First-principles data

Cs2AgCl [Cmcm] | SevenNet-0 (machine-learned potential) | compression modulus: 15 GPa
Pd3Pt3Ge8 [P2/m], P2/m order with 100% unlike pairs | PBEsol+DMFT | largest local d moment surviving at long times in the paramagnet: 0.010 μB | maximum short-time (τ = 0) d-shell moment: 0.783 μB | quasiparticle mass enhancement 1/Z: 1.006